First-principles data

Compound & Case & Functional & C-H distance in the transition state (breaking bond) [Å] & H-O distance in the transition state (forming bond) [Å] & Magnitude of the transition state's imaginary frequency (rigid slab) [cm-1] & Net Bader charge on the adsorbate in the transition state [e] & Zero-point correction to the forward barrier [eV] \\
\hline
the reaction cyclo[C(C(CH2)2)CH(O)CHC(C)CHCH]* + O* → cyclo[C(C(CH)(CH2))CH(O)CHC(C)CHCH]* + OH* on Ru(0001) & - & rev-vdW-DF2 & 1.50 & 1.25 & 1573 & -2.23 & -0.19 \\
the reaction Mo(C6H6)2* + O* → Mo(cyclo[CCHCHCHCHCH])(C6H6)* + OH* on Mo(110) precovered with 4.6 O per nm² & 1.75 nm² cell & rev-vdW-DF2 & 1.52 & 1.19 & 1241 & -1.45 & -0.12 \\
reaction Rh(cod)* + O* → Rh(cyclo[CH2CH2CHCHCH2CHCHCH])* + OH* on Rh(111) & cod: 1,5-cyclooctadiene & rev-vdW-DF2 & 1.50 & 1.13 & 1048 & -0.29 & -0.17 \\